Simulation summary

With a learned potential (on structures that it relaxed and DFT didn't), we obtain for HgCdNb₂O₇ [Ima2, #46] (ion: O, by: vacancy, directions: 1) a migration barrier for O by vacancies along the easiest path, by a learned potential of 0.30 eV. With DFT (r2SCAN), we obtain for Cu$_{2}$ZnSiTe$_{4}$ [No. 82] a net moment of 0.00 μB/atom. With DFT (r2SCAN), we obtain for LiTaWO$_{6}$ [No. 113] a volume of 11.3 Å³/atom. With r2SCAN+rVV10, we obtain for BaBe$_{4}$SnO$_{7}$ [No. 186] a net moment of 0.00 μB/atom. Calculations on Mg$_{25}$SnSe$_{27}$ [No. 8] with r2SCAN+rVV10 yield a calculated band gap of 1.06 eV. With DFT (r2SCAN), we obtain for NaLa$_{2}$Zr$_{3}$ [No. 164] a net moment of 0.00 μB/atom. With r2SCAN+U, we obtain for LuBi$_{3}$O$_{6}$ [No. 1] a density of 8.96 g/cm³ and an energy above competing phases of 42 meV/atom. With diffusion Monte Carlo on cohesion (with LDA's fixed nodes, against r2SCAN), we obtain for ScB3O6 [P63/m] a correction by diffusion Monte Carlo to the cohesive energy of -0.09 eV per atom. Calculations on CaScMg7Sn [P4/nmm] with DFT (r2SCAN) yield a bulk modulus of 25 GPa. With a fit to the RPA's screening (on r2SCAN's bands), we obtain for K$_{9}$Hg$_{5}$TlTe$_{5}$ [No. 82] an inverse range of the screening of 1.10 Å⁻¹. With DFT (r2SCAN), we obtain for Rh$_{3}$GaSb [No. 187] a volume of 16.5 Å³/atom. Calculations on CaSc2TeO7 [Cmcm] with hybrid DFT (HSE06) yield a calculated least direct gap of 4.06 eV and a calculated band gap with spin-orbit coupling of 3.92 eV. Calculations on Ti$_{3}$Au$_{4}$N$_{2}$ [No. 164] with DFT (r2SCAN) yield a volume of 14.0 Å³/atom. With r2SCAN+U+rVV10, we obtain for the (31-1) surface of CuP2O6 [C2/c] (remark: may be polar) a surface energy of 0.85 J/m2. With DFT (r2SCAN), we obtain for Rh5Si3 [Pbam] a bulk modulus of 209 GPa. Calculations on Sr5O4 [R-3m] with r2SCAN+rVV10 yield a net moment of 0.00 μB/atom.